Computed values

With rSCAN, we obtain for BaCaSnBiO$_{6}$ (F$\bar{4}$3m) a DOS within ~0.2 eV of E$_{F}$ of 0.108 states/eV per atom.
With WC, we obtain for EuSi$_{2}$ (europium disilicide) (I4$_{1}$/amd) a DOS within ~0.2 eV of E$_{F}$ of 0.580 states/eV per atom, a spin polarization near the Fermi level of 47.06 % and a largest atomic spin magnetic moment of 6.604 μ_B.
Calculations on BaEuAg2Cu2Ge4 (C222) (+2% uniaxial strain along [001], other dimensions held) with r2SCAN meta-GGA (remark: doubtful) yield a DOS within ~0.2 eV of E$_{F}$ of 0.543 states/eV per atom.
Calculations on Hf$_{3}$Mn$_{2}$Ag (P4/mmm) (P = 10 GPa) with DFT-LDA yield a DOS within ~0.2 eV of E$_{F}$ of 0.738 states/eV per atom.
With AM05, we obtain for PdPtGe (P6$_{3}$mc) (+2.4% equibiaxial strain in (0001)) a DOS within ~0.2 eV of E$_{F}$ of 0.407 states/eV per atom, a strain energy E$_{s}$ of 9.490 meV atom⁻¹ and a direction-averaged in-plane stress σ$_{ip}$ (positive for tension) of 3.841 GPa.
With SG4, we obtain for Ca$_{2}$Zr$_{2}$N$_{5}$ (P4/mmm) (same cell size and shape as Ba$_{2}$Zr$_{2}$N$_{5}$) a DOS within ~0.2 eV of E$_{F}$ of 0.593 states/eV per atom.
With GGA-PBEsol, we obtain for CoN (cobalt mononitride) (Fm$\bar{3}$m) a DOS within ~0.2 eV of E$_{F}$ of 1.445 states/eV per atom, a mean Fermi velocity ⟨v$_{F}$⟩ of 2.013 10⁵ m/s, a spin polarization near the Fermi level of -37.37 %, a largest atomic spin magnetic moment of 0.198 μ_B and an energy difference ΔE with respect to the zincblende phase of 356.8 meV atom⁻¹.
Calculations on ZnNi$_{3}$ (I4/mmm) with r2SCAN meta-GGA yield a DOS within ~0.2 eV of E$_{F}$ of 0.842 states/eV per atom, a mean Fermi velocity ⟨v$_{F}$⟩ of 2.689 10⁵ m/s, a spin polarization near the Fermi level of -65.20 % and a largest atomic spin magnetic moment of 0.725 μ_B.
With rev-vdW-DF2, we obtain for VTi$_{2}$S$_{2}$Se$_{4}$ (P3m1) (same cell size and shape as TaTi$_{2}$S$_{2}$Se$_{4}$) a DOS within ~0.2 eV of E$_{F}$ of 0.411 states/eV per atom, a spin polarization near the Fermi level of -38.48 % and a largest atomic spin magnetic moment of 0.746 μ_B.
With r2SCAN meta-GGA, we obtain for Ba1 Fe2 Lu1 O5 (P4/mmm, no. 123) a DOS within ~0.2 eV of E$_{F}$ of 0.229 states/eV per atom, a spin polarization near the Fermi level of -61.50 % and a largest atomic spin magnetic moment of 3.853 μ_B.
With r2SCAN meta-GGA, we obtain for YPt$_{3}$B$_{2}$ (P6/mmm) (same cell size and shape as YRu$_{3}$B$_{2}$) a DOS within ~0.2 eV of E$_{F}$ of 0.577 states/eV per atom.
With HSE06 hybrid DFT, we obtain for Cd$_{3}$N (P$\bar{6}$m2) a DOS within ~0.2 eV of E$_{F}$ of 0.375 states/eV per atom and a mean Fermi velocity ⟨v$_{F}$⟩ of 7.010 10⁵ m/s.
With r2SCAN meta-GGA, we obtain for LaCe$_{2}$SnO (P4/mmm) a DOS within ~0.2 eV of E$_{F}$ of 1.322 states/eV per atom, a spin polarization near the Fermi level of 37.44 % and a largest atomic spin magnetic moment of 0.961 μ_B.
Calculations on V$_{5}$RhGa$_{2}$ (P$\bar{4}$m2) with DFT-LDA yield a DOS within ~0.2 eV of E$_{F}$ of 0.702 states/eV per atom.
With GGA-PBEsol, we obtain for Y2CoPdC (P4/mmm) (-1% biaxial strain in the (001) plane) a DOS within ~0.2 eV of E$_{F}$ of 0.483 states/eV per atom, a strain energy E$_{s}$ of 3.183 meV atom⁻¹ and a direction-averaged in-plane stress σ$_{ip}$ (positive for tension) of -2.901 GPa.
Calculations on V2MoAl (P42/mmc) (-1.5% uniaxial strain along [110], other dimensions held) with MS-PBEl yield a DOS within ~0.2 eV of E$_{F}$ of 1.300 states/eV per atom.
With GGA-PBEsol, we obtain for MoRu$_{5}$ (Cmmm) (P = 6 GPa) a DOS within ~0.2 eV of E$_{F}$ of 1.059 states/eV per atom.
Calculations on Co$_{3}$Ni$_{4}$Pt (P2/m) with HSE06 hybrid DFT yield a DOS within ~0.2 eV of E$_{F}$ of 0.297 states/eV per atom, a spin polarization near the Fermi level of -28.63 % and a largest atomic spin magnetic moment of 2.142 μ_B.
Calculations on YFeB (P4/nmm) (+2% biaxial strain in the (001) plane) with r2SCAN+rVV10 (remark: doubtful: it relaxed to a cell whose proportions differ from the given one's by over 8%) yield a DOS within ~0.2 eV of E$_{F}$ of 0.607 states/eV per atom, a spin polarization near the Fermi level of -28.21 %, a largest atomic spin magnetic moment of 1.758 μ_B, a strain energy E$_{s}$ of 7.644 meV atom⁻¹ and a direction-averaged in-plane stress σ$_{ip}$ (positive for tension) of 4.108 GPa.
Calculations on WTi$_{2}$Al$_{3}$ (Amm2) (uniaxial strain ∥ [001]: -1.2%) with rSCAN yield a DOS within ~0.2 eV of E$_{F}$ of 0.637 states/eV per atom.
With HSE06 hybrid DFT, we obtain for FeRhAl$_{2}$ (P4/mmm) a DOS within ~0.2 eV of E$_{F}$ of 0.241 states/eV per atom, a spin polarization near the Fermi level of -42.57 % and a largest atomic spin magnetic moment of 0.574 μ_B.
With WC, we obtain for Sc$_{2}$TaC$_{2}$ (C2/c) a DOS within ~0.2 eV of E$_{F}$ of 0.432 states/eV per atom.
With HSE06 hybrid DFT, we obtain for Zr2CoNi3Ge3 (Amm2) (+2% biaxial strain in the (001) plane) a DOS within ~0.2 eV of E$_{F}$ of 0.436 states/eV per atom, a strain energy E$_{s}$ of 11.97 meV atom⁻¹ and a direction-averaged in-plane stress σ$_{ip}$ (positive for tension) of 6.621 GPa.
Calculations on LaFeCN (P4/nmm) (P = 20 GPa) with MS2 yield a DOS within ~0.2 eV of E$_{F}$ of 0.380 states/eV per atom.
Calculations on TaRu$_{4}$NiAl$_{2}$ (R$\bar{3}$m) with OFR2 yield a DOS within ~0.2 eV of E$_{F}$ of 0.531 states/eV per atom.
With GGA-PBEsol, we obtain for Fe$_{4}$Pt$_{5}$Ni (P4/mmm) (P = 3 GPa) a DOS within ~0.2 eV of E$_{F}$ of 0.889 states/eV per atom, a spin polarization near the Fermi level of -25.19 % and a largest atomic spin magnetic moment of 2.825 μ_B.
With r2SCAN meta-GGA, we obtain for Ag3Cu3Sn2 (R3m) (at 6 GPa) a DOS within ~0.2 eV of E$_{F}$ of 0.205 states/eV per atom.
With HSEsol, we obtain for Pt$_{5}$Cu (P$\bar{6}$2m) (sheared by +5.4% between the [0001] and [1$\bar{1}$00] axes) a DOS within ~0.2 eV of E$_{F}$ of 1.150 states/eV per atom, a strain energy E$_{s}$ of 5.014 meV atom⁻¹ and a shearing stress of 1.861 GPa.
Calculations on ordered W$_{0.5}$Mo$_{0.5}$PSb (Cm) (+1.2% equibiaxial strain in (001)) with r2SCAN meta-GGA yield a DOS within ~0.2 eV of E$_{F}$ of 0.200 states/eV per atom, a strain energy E$_{s}$ of 4.499 meV atom⁻¹ and a direction-averaged in-plane stress σ$_{ip}$ (positive for tension) of 3.341 GPa.
With HSE06 hybrid DFT, we obtain for TaCuGa2 (P4/mmm) a DOS within ~0.2 eV of E$_{F}$ of 0.162 states/eV per atom and a mean Fermi velocity ⟨v$_{F}$⟩ of 9.825 10⁵ m/s.
With HSEsol, we obtain for CrB-type ScSi (Cmcm) (at 8 GPa) a DOS within ~0.2 eV of E$_{F}$ of 0.362 states/eV per atom and a mean Fermi velocity ⟨v$_{F}$⟩ of 6.327 10⁵ m/s.
With r2SCAN meta-GGA, we obtain for Sc$_{2}$RuPt (Fm$\bar{3}$m) a DOS within ~0.2 eV of E$_{F}$ of 0.261 states/eV per atom and a mean Fermi velocity ⟨v$_{F}$⟩ of 5.579 10⁵ m/s.